DFT results

AuAs3 in P4/mmm | PET-OMat-S (machine-learned potential) | volume: 20.3 Å³ per atom